{"compound": "YAgOSe", "space_group": "R-3m", "system": "Br substituting for Se, 1 in 8", "method": "r²SCAN", "lattice constant a [Å]": 3.924, "lattice constant c [Å]": 34.08, "mean distance from the doped site to its 10 nearest neighbours [Å]": 3.202, "change in volume per atom [%]": 1.571}
{"compound": "Ga2NAs", "space_group": "Pmc21", "system": "neutral As-on-Ga antisite (site 2 of 2), 32-atom cell", "method": "r²SCAN", "density of states within about 0.4 eV of the Fermi level [states/eV per atom]": 0.022}
{"compound": "ordered Sr0.5Ca1.5Zn", "space_group": "P4mm", "system": "(110) surface, t_film = 7.9 Å", "method": "r²SCAN", "surface energy [J/m2]": 0.57}
{"compound": "TiWAl6", "space_group": "C2/m", "system": "neutral Ti-on-Al antisite (next to 8 Al, 1 Ti and 3 W), 24-atom cell, from the pure elements", "method": "LAK", "remark": "doubtful: it includes the strain energy of another functional's geometry", "defect formation energy [eV]": 0.92}
{"compound": "BiSF", "space_group": "Pnma", "system": "Sn substituting for Bi, 1 in 8", "method": "r²SCAN+D3(BJ)", "net spin moment of the cell [μB]": 1, "largest spin moment on one atom [μB]": 0.189}
{"compound": "Al2 Hf1 Sc4", "space_group": "R-3m", "system": "(0001) surface, t_film = 14.5 Å", "method": "r²SCAN+SOC", "work function [eV]": 2.89}
{"compound": "Au2 Bi1 In2 Sb1", "space_group": "P-4m2", "system": "neutral V_{In} center (site 2 of 2), 24 atoms/cell", "method": "LDA", "density of states within about 0.4 eV of the Fermi level [states/eV per atom]": 0.411}
{"compound": "tialite (Al2TiO5)", "system": "Li_{Al} center, sublattice concentration 1/12", "method": "r²SCAN+rVV10", "remark": "doubtful: the moment doesn't fit the electron count, so bands are partly filled on this k-mesh", "net spin moment of the cell [μB]": 1.897, "largest spin moment on one atom [μB]": 0.611}
{"compound": "Al3 As5 In3 P1", "space_group": "Pm", "system": "Te_{As} center (site 3 of 5), sublattice concentration 1/10", "method": "HSE06", "theoretical widest gap near the Fermi level [eV]": 1.251, "theoretical gap between filled and empty levels [eV]": 0.000}
{"compound": "K4Ag2SbBi", "space_group": "Amm2", "system": "neutral Bi-on-Sb antisite, 32-atom cell", "method": "HSE06", "theoretical widest gap near the Fermi level [eV]": 1.502, "theoretical gap between filled and empty levels [eV]": 1.502}
{"compound": "In1 Sb1 Se3", "system": "Pb_{In} center in a sheet, dopant: Pb, 25%", "method": "HSEsol", "theoretical gap between filled and empty levels [eV]": 0.000}
{"compound": "Ba3 Mg1 Nb1 O9 Ta1", "space_group": "P3m1", "system": "neutral Nb_{i} center, relative to the pure elements, supercell of 30 atoms", "method": "PBEsol", "defect formation energy [eV]": 6.66}
{"compound": "Rh1 Ru1 Si2 Sr2", "space_group": "P-4m2", "system": "neutral B_{i} center, relative to the pure elements, supercell of 24 atoms", "method": "rev-vdW-DF2", "remark": "doubtful: it includes the strain energy of another functional's geometry", "defect formation energy [eV]": 0.98}
{"compound": "C3 Ti2 Zr2", "space_group": "C2/m", "system": "(001) surface, t_film = 10.5 Å", "method": "HSEsol", "density of states within about 0.2 eV of the Fermi level [states/eV per atom]": 0.536}
{"compound": "C3 Si2 Ta1", "space_group": "Cmc21", "method": "r²SCAN+SOC", "volume [Å³/atom]": 11.3}
{"compound": "In3 Sb2", "space_group": "P-3m1", "system": "(10-10) surface, t_film = 4.2 Å", "method": "HSE06", "work function [eV]": 4.12}